Calculated properties

MgCd2ZnO4 [P3m1], -0.5% biaxial strain in the (11-20) plane; HSE06@PBE; theoretical band gap: 1.77 eV